According to r2SCAN meta-GGA, Ta2MoIr3 (Pmc21) has a mean distance from Ta to its 12 nearest neighbours of 2.810 Å.

According to r2SCAN meta-GGA, Ta2Zr2Mg5 (Immm) has a mean distance from Ta to its 12 nearest neighbours of 3.105 Å.

According to DFT (PBEsol), Ta3MoRh2Co2 (Fmm2) has a mean distance from Ta to its 12 nearest neighbours of 2.731 Å.

According to r2SCAN meta-GGA, Ta3ZrMg5 (Imm2) has a mean distance from Ta to its 12 nearest neighbours of 3.066 Å.

At the r2SCAN meta-GGA level, Cu4Ni8NbTa3 (Fmm2) shows a mean distance from Ta to its 12 nearest neighbours of 2.604 Å.

At the r2SCAN meta-GGA level, Co4Ir8Mo3Ta (Cm) shows a mean distance from Ta to its 12 nearest neighbours of 2.701 Å and a mean distance from Mo to its 12 nearest neighbours of 2.681 Å.

At the r2SCAN meta-GGA level, Pt4Ru4Mo4WTa3 (Immm) shows a mean distance from Ta to its 12 nearest neighbours of 2.790 Å.

At the DFT (PBEsol) level, Co12TiTa3 (Immm) shows a mean distance from Ta to its 12 nearest neighbours of 2.550 Å.

According to r2SCAN meta-GGA, Pt4V3Ta (Fmm2) has a mean distance from Ta to its 12 nearest neighbours of 2.759 Å.

According to r2SCAN meta-GGA, Pt12V3Ta (Fmm2) has a mean distance from Ta to its 12 nearest neighbours of 2.773 Å.